We ran HSE06 on orthorhombic Rh₂PtCuAl₄ (C222) and found that its min. optical phonon freq. at Γ (imag. as negative) is 86.96 1/cm.
We ran PET-MAD-S 1.6 (machine-learned potential) on Cu2GeSe3 (Cmc21) and found that its min. optical phonon freq. at Γ (imag. as negative) is 47.35 1/cm, its orientation-averaged phonon thermal conductivity at 300 K is 3.720 W/(m·K) and its average κL at 300 K (isotopically pure) is 3.756 W/(m·K). Experimentally, Cu2GeSe3 (low-temperature modification) has a thermal conductivity of 2.4 W/(m K) (sample with excess chalcogen).
When tetragonal TaVMoRu (P4mm) is calculated with PET-MAD-S 1.6 (machine-learned potential), the min. optical phonon freq. at Γ (imag. as negative) is 124.6 1/cm.
When trigonal CaY₂Te₃ (P3̄m1) is calculated with SevenNet-l3i5 (machine-learned potential), the min. optical phonon freq. at Γ (imag. as negative) is 61.16 1/cm.
We ran PBEsol on orthorhombic Pt₂Co₅NiGe₄ (Fmm2) and found that its min. optical phonon freq. at Γ (imag. as negative) is 50.12 1/cm.
We ran PBEsol on CdHgZnS3 (P3m1) and found that its min. optical phonon freq. at Γ (imag. as negative) is 26.29 1/cm.
We ran PBEsol on orthorhombic ordered Mg₀.₅Hg₀.₂₅Zn₀.₂₅Te (Pmm2) (-0.8% equibiaxial strain in (100)) and found that its min. optical phonon freq. at Γ (imag. as negative) is 24.16 1/cm.
When rhombohedral CsSbCl₆ (R3̄) (-2.4% equibiaxial strain in (0001)) is calculated with r2SCAN, the min. optical phonon freq. at Γ (imag. as negative) is 49.22 1/cm, the average high-frequency dielectric constant is 2.980, the direction-averaged n(0) is 1.726 and the Δn (ne − no) is 0.014.
We ran rVV10 on monoclinic ordered GaTe₀.₂₅Se₀.₂₅S₀.₅ (Cm) (+1% equibiaxial strain in (100)) and found that its min. optical phonon freq. at Γ (imag. as negative) is 55.52 1/cm.
We ran r2SCAN on triclinic Cd₂HgS₂Se (P1) and found that its min. optical phonon freq. at Γ (imag. as negative) is 26.23 1/cm.
When Nb2MoO8 (Cmm2) is calculated with r2SCAN, the min. optical phonon freq. at Γ (imag. as negative) is -309.1 1/cm, the average high-frequency dielectric constant is 5.424 and the direction-averaged n(0) is 2.329.
When monoclinic MgAg₂Al₂ (C2/m) is calculated with PBEsol, the min. optical phonon freq. at Γ (imag. as negative) is 69.08 1/cm.
When tetragonal BaVNiAs₂ (I4̄m2) (lattice parameters set to BaVNiP₂ values) is calculated with SevenNet-0 (machine-learned potential), the min. optical phonon freq. at Γ (imag. as negative) is 89.28 1/cm.
We ran PET-OMat-S+D3(BJ) (machine-learned potential) on rhombohedral GeBiTe₃ (R3̄) and found that its min. optical phonon freq. at Γ (imag. as negative) is 26.17 1/cm.
We ran PBEsol on orthorhombic Zr₄N₃O (Cmmm) and found that its min. optical phonon freq. at Γ (imag. as negative) is 162.1 1/cm, its λ is 0.765 and its mean free path le of conduction electrons at 300 K is 4.467 nm.
We ran PBEsol on RbHS (Cmcm) (at 1.5 GPa) and found that its min. optical phonon freq. at Γ (imag. as negative) is 54.29 1/cm, its average high-frequency dielectric constant is 3.197 and its direction-averaged n(0) is 1.788.